Simulation summary

Q: What does rev-vdW-DF2 give for a 5-layer stack of BN in Ab Ca Ab Ca Ab stacking (sites lettered from the bottom, anions in capitals) (remark: not checked against measurements)?
A: The vertical distance between the adjacent surface atomic planes of layers 1 and 2, counted from the bottom is 3.269 Å, the vertical distance between the adjacent surface atomic planes of layers 2 and 3, counted from the bottom is 3.259 Å, the vertical distance between the adjacent surface atomic planes of layers 3 and 4, counted from the bottom is 3.259 Å and the vertical distance between the adjacent surface atomic planes of layers 4 and 5, counted from the bottom is 3.269 Å.

Task: estimate the r2SCAN+rVV10 result for the reaction H* + H* → H2(g) (recombinative desorption) at the two atoms of one dimer (Si-H and Si-H) on H-covered Si(001)-2×1, calculated in a cell of four dimers (1.18 nm² cell) (remark: not checked against measurements).
Answer: reaction energy to the separated products 2.22 eV, energy change of reaction up to the adsorbed products 2.18 eV and product desorption energy 0.04 eV

Task: estimate the r2SCAN result for H trapped at a vacancy in Ag (space group Fm-3m, #225) (H next to 5 Ag).
Answer: binding energy Eb between the vacancy and the H interstitial (zero-point vibrations omitted, positive if binding is favourable) 0.21 eV and vacancy trapping energy of interstitial hydrogen with zero-point correction (positive when trapping is favorable) 0.20 eV

Task: estimate the r2SCAN result for Y-substituted polar orthorhombic ZrO2 with Y on 6.25% of cation sites and 1.56% of the O sites vacant to compensate it (stress-free, one quasi-random Zr30Y2O63 cell, uniform polarization reversal with the polar and spacer layers swapping roles) (remark: not checked against measurements).
Answer: activation barrier for ferroelectric switching 32.4 meV per formula unit, energy of the switched state referenced to the as-built state, dopants staying on the same sites 15.6 meV per formula unit and switched charge density along c divided by two (Ps) 45.5 μC/cm²

Task: estimate the PBEsol ΔSCF on r2SCAN geometries result for Si on Ga's site next to interstitial O in β-Ga2O3 (space group C2/m) (charge +1, on the Ga site with 4 O at 1.84 to 1.87 Å and the O site with 3 Ga at 1.84 to 1.94 Å, atom: Si with 4 O at 1.63 to 1.65 Å, part of the defect) (remark: such values missed their lab check; the frozen core may make Si's shifts 10 to 20% too large).
Answer: Si 2p core-level binding energy shift relative to substitutional Si on the Ga site in charge state +1 0.10 eV

Q: What does ωB97X-D3(BJ) give for gaseous MoMeCl4⁻ (triplet, anion of: tetrachloro(methyl)molybdenum)?
A: The d(Mo–C) is 2.080 Å, the min. Mo-Cl distance (centre to ligand) is 2.282 Å, the maximum centre-to-ligand Mo–Cl distance is 2.393 Å, the min ∠C-Mo-Cl is 88 °, the widest angle at molybdenum between Mo–C and Mo–Cl bonds is 117 ° and the θ_min(Cl–Mo–Cl) is 91 °.

Task: estimate the r2SCAN+rVV10//rev-vdW-DF2 result for CH3CH(ads) → CH3(ads) + CH(ads) on Mo(111) (remark: the same calculation in rev-vdW-DF2 missed its lab check).
Answer: activation energy from the adsorbed reactant 0.77 eV

Q: What does r2SCAN on HSE06 geometries give for a Ti_Hf center in HfZrO4 (space group Pc, #7) (polar orthorhombic phase, Hf and Zr in alternate (001) planes, charge -1, spin 1/2, about C1 symmetry, nucleus: Ti with 7 O at 2.03 to 2.42 Å, part of the defect and with the most spin) (remark: transition-metal guests' couplings missed their lab check; much of the isotropic part may be the PAW potential's error; the orbital term is left out, and may be large; in a test radical the isotropic part was over 25% off the all-electron value)?
A: The isotropic hyperfine parameter a for ⁴⁷Ti is 23.7 MHz.

Q: What does transition-state theory on r2SCAN+rVV10 give for RuO4 adsorbed on a full inhibitor layer of butylphosphonic acid (bound by BuPO3H2 → PC4H10O3* + ½ H2; 5.4 per nm²), less one molecule per cell, on bare Cu(111) (1.48 nm² cell) (remark: not checked against measurements; it binds more strongly between the inhibitors; the adsorbed precursor is ionized, so this holds only at about one per cell; the reference layer relaxed to a lower form; with estimated vibrations)?
A: The activation energy of non-dissociative desorption at 250 °C (Arrhenius) is 0.76 eV, the log10(ν_des / s⁻¹) for desorption of the intact molecule at 250 °C is 15.4, the log10 k_des (k_des in s⁻¹) for desorption of the intact molecule at 150 °C is 6.3, the log10 k_des (k_des in s⁻¹) for desorption of the intact molecule at 250 °C is 8.0 and the log10 k_des (k_des in s⁻¹) for desorption of the intact molecule at 350 °C is 9.2.

Task: estimate the rev-vdW-DF2 result for SiH3Br* dissociation to SiH3* + Br* over Si-terminated TiSi(210) (lattice constants b < c < a) (remark: this method missed its lab check; it probably has a faster way to split).
Answer: activation energy from the adsorbed reactant 0.02 eV and TS energy vs. gas-phase reactant -1.59 eV

Q: What does rev-vdW-DF2 give for SiCl* on Si-terminated Mo3Si(110)?
A: The nearest-neighbor distance from adsorbate Si to surface Si is 2.49 Å, the d(Si_ads–Mo_surf), shortest is 2.49 Å and the d_Si–Cl of the adsorbed species is 2.07 Å.

Q: What does B2GP-PLYP-D3(BJ)//ωB97X-D3(BJ) give for the gas-phase dissociative electron attachment e⁻ + Nb(NtBu)H2 → Nb(NtBu)H⁻ + H (remark: not checked against measurements; a ground state's spin is unsure)?
A: The thermochemical reaction threshold ΔE(0 K) is 2.31 eV.